1. monoclinic Pb₈Sn₂Se₆TeS₃ [Pm]: r²SCAN (remark: doubtful: it includes the strain energy of another functional's geometry) alloy formation enthalpy from the R3m parent compounds Pb₄SnSe₃Te₂ and Pb₄SnSe₃S₂ 8.075 meV per atom